DFT results

Q: What does PET-OMAD-S (machine-learned potential) give for tetragonal ordered CdSn₀.₅Si₀.₅As₂ [#82]?
A: The frequency of the lowest Γ-point optical mode (negative values denote imaginary frequencies) is 40.83 cm^-1.

Q: What does SevenNet-l3i5 (machine-learned potential) give for orthorhombic YAgSe₂ [#25]?
A: The mean atomic volume is 24 Å³/atom.

Task: estimate the PBEsol result for orthorhombic ordered Ga₀.₇₅Al₀.₂₅P₀.₅As₀.₅ [#35].
Answer: G_Hill 46.32 GPa, Young's modulus E in the Hill approximation 115.8 GPa, ν_H 0.250, Vickers hardness (empirical model) 6.995 GPa and aggregate compressional wave velocity V_P 5.662 km s⁻¹

Q: What does PBEsol give for LaYCu2S4 [P-3m1] (remark: without LO-TO splitting)?
A: The ω_max(Γ) is 442 cm^-1.

Task: estimate the LAK result for tetragonal ordered Cs₂S₀.₅Se₀.₅ [#123].
Answer: mean atomic volume 48 Å³/atom

Task: estimate the r2SCAN result for orthorhombic Pd₂SO [#69].
Answer: bulk elastic modulus 134 GPa

Task: estimate the PET-MAD-S 1.6 (machine-learned potential) result for orthorhombic TaPSe [#71].
Answer: mean atomic volume 17 Å³/atom

Task: estimate the r2SCAN+SOC result for monoclinic La₆As₃PSe₂ [#5].
Answer: mean density of states in a window of roughly ±0.4 eV centred on E_F 0.341 states/eV per atom and mixing energy relative to La₃As₂Se and La₃P₂Se in the Immm structure 0.953 meV atom⁻¹